Simulation summary

RPBE on rescaled r2SCAN geometries run on AuAl2 (Fm-3m), free-standing 2.97 nm thick (110) film, 14 atomic layers, 300 K, current along [001] (remark: not checked against measurements) finished: ballistic conductance per unit width at E − E_F = -0.2 eV = 24.4 G₀/nm, ballistic conductance per unit width at E − E_F = -0.1 eV = 24.6 G₀/nm, ballistic conductance per unit width at E − E_F = +0.1 eV = 22.8 G₀/nm, ballistic conductance per unit width at E − E_F = +0.2 eV = 21.7 G₀/nm
r2SCAN on HSE06 geometries run on diamond cubic silicon (Fd-3m), Se_{Si}-Au_{Si}, charge +1, spin 1, about C3v symmetry, nucleus: Si with 4 Si at 2.33 to 2.36 Å, 3.74 Å from the atom with the most spin, mean of 3 alike (remark: the ground state is unsure) finished: atomic spin population (Voronoi partitioning) = 0.006 electrons
HSE06 on r2SCAN geometries run on amorphous Ga-Zn-O with Ga:Zn = 5:1, Zn atom (bonded to 4 O; 3.60 Å from the defect) at interstitial H (charge -1; as H on metal; nearest metals Ga at 1.5 Å, Zn at 2.2 Å, Ga at 2.7 Å, Ga at 3.0 Å and Ga at 3.3 Å) (remark: such values missed their lab check; a learned potential made the glass; usually not the lowest form at this charge; includes a lasting rearrangement of the glass) finished: QCC C_Q for Zn-67 = -11.5 MHz
rev-vdW-DF2//r2SCAN+rVV10 run on clean rutile SnO2(110) surface, ligand transfer O* + MoF6 → O-MoF5* + F*, which hands F to a top Sn atom (originally bonded to 5 O), 1.29 nm² cell (remark: not checked against measurements; sensitive to the slab's thickness) finished: initial-state adsorption energy E_ads (negative values indicate binding) = -1.14 eV, energy of reaction, separated reactants to product = -1.61 eV, reaction energy relative to the separated reactants, at the most favorable site found = -1.85 eV
transition-state theory on r2SCAN+rVV10 run on one Zn atom adsorbed on bare NiSi(010) (Pnma, b < a and b < c) (remark: this method missed its lab check on barriers; probably depends on the cell's size; the thin slab distorts; the surface is metastable, as it has a lower form) finished: k_hop per path along the easiest direction (T = 25 °C) = 1.2e+07 s⁻¹, k_hop per path along the easiest direction (T = 100 °C) = 1.4e+08 s⁻¹, k_hop per path along the easiest direction (T = 250 °C) = 2.3e+09 s⁻¹, k_hop per path along the easiest direction (T = 400 °C) = 1.1e+10 s⁻¹
PBEsol run on W(110), with half a layer of O in threefold hollows (2×1), band of the C-H stretch of CH3 bonded to N (mixed with the symmetric C-H stretch of CH3 bonded to Si; the higher in wavenumber of 2 such; one mode per cell) at the reacting site after the step SiMe3(NMe2) → SiMe3* + NMe2*, 1.1 nm² cell (remark: not checked against measurements; the product may have lower forms) finished: I_IR per cell (E ⊥ surface) = 9.5 km/mol
r2SCAN run on Ti substituting for Al at the Σ5 (210)[001] symmetric tilt grain boundary in CsCl-type RuAl, substituting for Al 2.1 Å from the boundary plane, one solute atom per 1.19 nm² (remark: not checked against measurements) finished: segregation energy relative to a substitutional site in bulk RuAl (negative = favorable segregation) = 0.13 eV
r2SCAN run on amorphous indium gallium zinc oxide with an atomic ratio of In:Ga:Zn = 1:4:1, O atom (bonded to 3 Ga; 2.52 Å from the defect) at interstitial H (charge -1; as H on metal; nearest metals Ga at 1.7 Å, Zn at 1.8 Å, Ga at 2.8 Å, Ga at 3.0 Å and Ga at 3.1 Å) (remark: not checked against measurements; a learned potential made the glass; usually not the lowest form at this charge; without the cell's charged background, about 0.2 eV higher per unit of positive charge; with the core hole its sign may differ) finished: O 1s binding energy shift in the initial-state approximation, relative to the O mean in the pristine film = -0.69 eV, O 1s binding energy shift in the initial-state approximation, relative to the same atom without the defect = -0.39 eV
r2SCAN run on amorphous Ga-Zn oxide (Ga:Zn = 2:1), Ga atom (bonded to 4 O; 2.41 Å from the defect) at interstitial H (charge +1; as a hydroxyl; nearest metals Ga at 2.4 Å, Zn at 2.4 Å, Ga at 2.6 Å, Ga at 3.1 Å and Ga at 3.3 Å) (remark: such values missed their lab check; a learned potential made the glass) finished: ⁷¹Ga quadrupolar coupling constant C_Q = -22.2 MHz, quadrupole asymmetry parameter η = 0.72
r2SCAN+rVV10 run on acetic acid adsorbed on amorphous Ta2O5 with 4.7 OH per nm², coverage 0.79 per nm², reacted: split into C2H3O2 (on Ta) and H (on O), 1 O-H bond opened (remark: not checked against measurements; one small patch, and a learned potential made the glass; the surface is metastable, as it has a lower form; other products may be lower) finished: ΔE_ads, reactive, from the gas phase (exothermic < 0) = -1.50 eV
r2SCAN+rVV10 run on bare θ-TaN(0001), ending in Ta, surface Ta atom (bonded to H and 3 N, and to O and C of the adsorbate; level with the adsorbate-free surface's top heavy atom) beside reacted acetic acid (split into C2H3O (on Ta), O (on Ta) and H (on Ta)), coverage 1.12 per nm² (remark: the surface is metastable, as it has a lower form; other products may be lower) finished: internuclear distance of the tantalum-hydrogen bond = 2.02 Å, shortest Ta-N bond distance = 2.22 Å, d_max(Ta–N) = 2.28 Å, r(Ta_surf–O_ads) = 2.25 Å, r(Ta_surf–C_ads) = 2.25 Å
transition-state theory on RPBE//r2SCAN+rVV10 run on hydroxylated monoclinic ZrO2(-111) surface bearing 4.5 bridging OH per nm², reaction O-H* + (O)2Zr(NEtMe)2* → (O)3Zr(NEtMe)* + HNEtMe (later ligand exchange; following O-H* + Zr(NEtMe)4 → O-Zr(NEtMe)3* + HNEtMe and then O-H* + O-Zr(NEtMe)3* → (O)2Zr(NEtMe)2* + HNEtMe; the grafted Zr is bonded to four O of the surface), 1.33 nm² cell (remark: r2SCAN+rVV10 missed its lab check on barriers; may be largely strain; the products lie above the transition state) finished: log10(k/s⁻¹) for barrier crossing from an intermediate at 100 °C = 3.7, log10(k/s⁻¹) for barrier crossing from an intermediate at 200 °C = 5.5, log10(k/s⁻¹) for barrier crossing from an intermediate at 300 °C = 6.8, log10(k/s⁻¹) for barrier crossing from an intermediate at 400 °C = 7.6